MgIn5 (P4/mmm, tetragonal) | r2SCAN | absorptive part of the interband relative permittivity at 0.5 eV 191 | absorptive part of the interband relative permittivity at 0.75 eV 110 | absorptive part of the interband relative permittivity at 1 eV 75 | absorptive part of the interband relative permittivity at 1.25 eV 44 | absorptive part of the interband relative permittivity at 1.5 eV 32 | absorptive part of the interband relative permittivity at 2 eV 14
Y2Pd3CuAl4 (P-4m2, tetragonal) | r2SCAN | (ρλ)_max (worst transport axis) 16.2 ×10⁻¹⁶ Ω m²